Calculated properties

- YScAg in I4mm: r²SCAN free-carrier plasma energy without interband screening 3.43 eV, minimum unscreened ħω_p over polarizations 2.13 eV, lowest volume plasmon energy E_p 11.78 eV, fraction of incident sunlight absorbed by an opaque specimen 45 %, visible light transmission (VLT) through a 10 nm film 27 %, width of the hyperbolic frequency range 0.00 eV
- NbRhGa intermetallic in P63/mmc: r²SCAN volume-normalized absorption cross section of a small nanosphere in water (400–700 nm) 10 μm²/μm³, volume-normalized absorption cross section of a small nanosphere in water (700–1350 nm) 3.3 μm²/μm³
- MnSbSe4 in P2/m: r2SCAN+rVV10 absolute value of the nuclear quadrupole coupling constant of antimony 31.2 MHz, highest-frequency Sb NQR line 9.10 MHz
- actinium iridium beryllium nitride AcIrBeN in P4/nmm: r²SCAN density of states at the Fermi level 0.27 per eV per atom
- Rh2Au2Zn3 intermetallic in R-3m: r²SCAN resistivity × MFP, worst axis 15.6 ×10⁻¹⁶ Ω m²
- Cu5Zn3 intermetallic in P4/mmm: r²SCAN lightness in the CIE L*a*b* color space 95, CIELAB a* -5, CIELAB b* 34, C* 34
- rubidium cobalt iron fluoride RbCoFeF6 in P-1: r2SCAN+U Θ_CW -226 K
- As2Bi2Pd7Sb in I4/mmm: r²SCAN absolute value of the nuclear quadrupole coupling constant of antimony 157 MHz, highest-frequency Sb NQR line 47.1 MHz, electric field gradient V_zz at As -8.71 ×10²¹ V/m², asymmetry parameter η of the As EFG tensor 0.01, absolute value of the nuclear quadrupole coupling constant of arsenic 65.5 MHz, highest-frequency As NQR line 32.8 MHz
- N2NbOY in P1: r²SCAN minimum Nb–N interatomic distance 1.91 Å, minimum Nb–O interatomic distance 2.09 Å, minimum Y–O interatomic distance 2.20 Å, minimum Y–N interatomic distance 2.28 Å
- calcium gold indium germanide Ca2Au4InGe3 in P-4m2: r²SCAN average QTAIM atomic volume of Ca 14.7 Å^3, average QTAIM atomic volume of Au 26.0 Å^3, average QTAIM atomic volume of In 20.4 Å^3, average QTAIM atomic volume of Ge 19.5 Å^3
- GeMoO6Ti in P-31c: r2SCAN+U single-crystal elastic constant C11 393 GPa, single-crystal elastic constant C12 204 GPa, single-crystal elastic constant C13 167 GPa, single-crystal elastic constant C33 306 GPa, single-crystal elastic constant C44 73.4 GPa, single-crystal elastic constant C15 -17.6 GPa
- VCr2Mn intermetallic in Immm: r²SCAN free-carrier plasma energy without interband screening 3.01 eV, minimum unscreened ħω_p over polarizations 2.45 eV, lowest volume plasmon energy E_p 11.41 eV, fraction of incident sunlight absorbed by an opaque specimen 45 %, visible light transmission (VLT) through a 10 nm film 17 %, width of the hyperbolic frequency range 0.00 eV